## U2Pt2In (P4/mbm), point defect Cd_In, 25% Cd substitution
DFT (LDA) results
remark: not the ground state
electronic DOS in a window of about ±0.4 eV centered on the Fermi energy: 2.576 states/eV per atom
spin polarization near the Fermi level: 59.99 %
M_tot per cell: 12.59 μB
largest single-site spin moment (m_max): 1.421 μB

## Ba2CaPd3Bi4 (P-4m2), point defect Vac_Pd⁰ (5-fold site), 30-atom host supercell
hybrid DFT (HSE06) results
electronic DOS in a window of about ±0.4 eV centered on the Fermi energy: 0.428 states/eV per atom

## MgCdHgTe3 (Cm), (010) slab, 9.2-Å-thick slab
SCAN+rVV10 results
electron affinity χ: 3.90 eV

## YScAgCu (P4mm), point defect Vac_Sc⁰, 32-atom host supercell
r2SCAN+SOC results
electronic DOS in a window of about ±0.4 eV centered on the Fermi energy: 0.728 states/eV per atom